We ran r2SCAN+D4 on YSc₃Hf₅Ge₈Se₂₄ (No. 8) and found that its total magnetic moment per atom is 0.0 μ_B/atom.
We ran r2SCANh on Lu₁₅ScTi₇GeO₄₀ (No. 1) and found that its average volume per atom is 14 Å^3/atom.
We ran DFT (r2SCAN) on a (101̄0) slab of CaO (calcia) (No. 194) and found that its surface energy is 1.2 J/m². In experiments on CaO (Fm-3m), the mean surface energy is 1.31 J/m² (296 K, total surface energy, heat of solution).
When Cd (elemental cadmium) (No. 194) is calculated with r2SCAN+rVV10, the G-modulus is 19 GPa and the Young's modulus of elasticity is 51 GPa. In experiments on Cd (close-packed hexagonal, P63/mmc), the Young's modulus is 55 GPa. In experiments on Cd (hexagonal, P63/mmc), the shear modulus is 24 GPa.
We ran r2SCAN+U+rVV10 on the (100) surface of Cs2Sc2Ti3O10 (C2/c) and found that its surface energy is 0.2 J/m².
We ran DFT (r2SCAN) on ZnSc₃InGa₄TiO₁₅ (No. 12) and found that its high-frequency dielectric constant ε_∞ (r2SCAN) is 4.03.
When Ba₂SrCaZr₂Nb₂O₁₂ (No. 148) is calculated with DFT (r2SCAN), the total magnetic moment per atom is 0.0 μ_B/atom.
We ran r2SCAN+rVV10 on Bi₄As₃Se (No. 6) and found that its calculated density is 8.54 g/cc, its E_compound − E_competing phases is 57 meV/atom, its E_coh is 2.81 eV atom⁻¹ and its density of states at the Fermi level is 0.36 per eV per atom.